- argutite (GeO2), Y_Ge, charge 0, spin 1/2, about Cs symmetry, nucleus: Ge with 6 O at 1.87 to 1.92 Å, 3.22 Å from the atom with the most spin: DD-PBE0 on HSE06 geometries germanium-73 quadrupole coupling constant (QCC) 19.2 MHz, ∫(ρ↑ − ρ↓) dV over the atom's Voronoi cell -0.001 electrons